Computed values

According to r2SCAN+rVV10, gallium bismide in P2_1/m, No. 11 has an interband ε2 (3 eV) of 8.6 and an interband ε2 (5 eV) of 3.3.

According to r2SCAN meta-GGA, Mn2Pt9Au in P4/mmm has a formation energy of -0.33 eV per atom.

According to r2SCAN meta-GGA, ordered Ba0.5Sr1.5Ag in C2/m, No. 12 has a shear modulus of 9.1 GPa, a Young's modulus of 23.3 GPa, a Poisson ratio of 0.28, a density of 4.03 g/cm³, a hydrostatic bulk modulus of 17.1 GPa and a universal anisotropy index of 0.29.

At the r2SCAN meta-GGA level, ScNi2In2 in P-3m1, No. 164 shows a shear modulus of 54.5 GPa, a Young's modulus of 140 GPa, a Poisson ratio of 0.28, a density of 7.42 g/cm³, a hydrostatic bulk modulus of 107 GPa and a universal anisotropy index of 0.30.

At the r2SCAN+rVV10 level, ZnIn2Cl4 in P2_1/m, No. 11 shows a nearest neighbours (Zn–Cl) of 2.24 Å and a nearest neighbours (In–Cl) of 2.99 Å.

At the r2SCAN meta-GGA level, CuSeF6 in P-1, No. 2 shows an elastic constant (C11) of 52.6 GPa, an elastic constant (C12) of -1.7 GPa, an elastic constant (C13) of 26.9 GPa, an elastic constant (C22) of 41.1 GPa, an elastic constant (C23) of 23.9 GPa and an elastic constant (C33) of 80.6 GPa.

According to r2SCAN meta-GGA, NdNi2B2C in I4/mmm has a permittivity at 633 nm (ε1) of 6.0 and a permittivity at 633 nm (ε2) of 18.

At the r2SCAN meta-GGA level, Ti2Mn3Ru in P6_3/mmc, No. 194 shows a states at the Fermi level of 0.52 per eV per atom.

At the r2SCAN meta-GGA level, Li2PaS3 in C2/m shows a net magnetic moment of 0.00 μB per atom.

At the r2SCAN meta-GGA level, Zr2TaC3 in Pnma shows a volume of 12.3 Å³ per atom.

At the HSE06 hybrid DFT level, anorthite (CAS2) in P-1, No. 2 shows a theoretical least direct gap of 6.72 eV and a theoretical band gap with spin-orbit coupling of 6.72 eV.

At the r2SCAN+rVV10 level, La3AuS6 in P-1, No. 2 shows a gap slope with pressure of 28.0 meV/GPa, a theoretical gap slope with log volume of -1.58 eV, a theoretical least direct gap slope with log volume of -0.95 eV and a hydrostatic bulk modulus of 56.3 GPa.